According to PBE, PbAl2ZrO6 (R32) has a density ρ of 6.892 g/cm^3, an average nearest-neighbor distance ⟨dNN⟩ of 1.992 Å, a cell parameter a of 5.349 Å, a cell length c of 13.08 Å and a ⟨dNN⟩ (Pb site, 3-fold coordination) of 2.410 Å.
According to r2SCAN, HfNb2CN2 (P3m1) (-1% biaxial strain in the (11-20) plane) has a mean atomic volume of 11.1 Å³ per atom.
At the PBEsol level, HfN2V (No. 187) (remark: doubtful) shows a Fermi-surface average of vF of 3.342 10⁵ m/s.
At the PW91 level, HfTi2CN2 (P3m1) shows an average DOS within approximately ±0.2 eV of the Fermi level of 0.366 states/eV per atom.
According to PBE, Si2GeO6 (C222) (+1.6% uniaxial strain along [100], other dimensions held) (remark: doubtful) has a hole effective mass (harmonic mean over directions) of 2.886 m0 and a strain-induced change in total energy of 1.946 meV atom⁻¹.
At the PBEsol level, As2In3P (No. 44) (remark: doubtful) shows a shear modulus (VRH average) of 26.15 GPa, an aggregate Young's modulus Y (VRH) of 68.36 GPa, an isotropic Poisson ratio (VRH) of 0.307, a Vickers hardness (empirical model) of 3.949 GPa, a longitudinal sound speed in the polycrystalline material of 4.197 km/s and a polycrystalline shear wave velocity of 2.215 km/s.
At the PBEsol level, GeNiPdSi (No. 99) shows a mean atomic volume of 13.4 Å³ per atom.
At the MACE-MPA-0+D3(BJ) (machine-learned potential) level, Al2HfO6Pb (No. 123) shows a mean atomic volume of 10.3 Å³ per atom.